InGaZnO4 [P2/m], Li on Zn's site next to Zn on Ga's site, Ga and Zn ordered in rows, charge +1, spin 3/2, about C1 symmetry, nucleus: O with 1 Ga at 1.93 Å and 2 Zn at 2.06 to 2.08 Å, 5.87 Å from the atom with the most spin; hybrid DFT (HSE06); ¹⁷O isotropic hyperfine coupling constant: -17.3 MHz; anisotropic part b of the ¹⁷O hyperfine interaction (A∥ = a_iso + 2b): -38.4 MHz; nuclear quadrupole coupling constant of ¹⁷O: -11.6 MHz; quadrupolar asymmetry parameter ηQ: 0.22; net unpaired spin inside the atomic Voronoi polyhedron: 0.745 electrons; s-orbital spin population in the atom's PAW sphere: 0.012 electrons
Nb4N3 [I4/mmm], H at a vacancy trap on the Nb sublattice, energetically preferred site on the Nb sublattice; DFT (r2SCAN) (remark: not checked against measurements); log10 of the vacancy-to-host-atom ratio at which half of the hydrogen is trapped at 100 °C: -3.7; log10 of the vacancy-to-host-atom ratio at which half of the hydrogen is trapped at 400 °C: -2.5; log10 of the vacancy-to-host-atom ratio at which half of the hydrogen is trapped at 800 °C: -1.9